Task: estimate the PBEsol+DMFT result for tetragonal Pd₂BaSb₂ (P4/nmm, No. 129).
Answer: largest lasting moment of a d shell in the paramagnet 0.023 μB, largest instantaneous moment of a d shell 0.690 μB and mass enhancement of the quasiparticles 1.016

Task: estimate the PBEsol+DMFT result for a neutral Se-on-Cr antisite defect in orthorhombic CrAsSe (Pca2₁, No. 29) (24-atom cell).
Answer: largest lasting moment of a d shell in the paramagnet 3.309 μB and largest instantaneous moment of a d shell 3.526 μB

Task: estimate the PBEsol+DMFT result for orthorhombic VTi₃O₈ (Immm, No. 71).
Answer: largest lasting moment of a d shell in the paramagnet 0.977 μB and largest instantaneous moment of a d shell 1.544 μB

Q: What does PBEsol+DMFT give for Mo substituting for Sc in delafossite CuScO₂ (R3̄m, No. 166) (1 in 7)?
A: The largest lasting moment of a d shell in the paramagnet is 2.705 μB and the largest instantaneous moment of a d shell is 2.887 μB.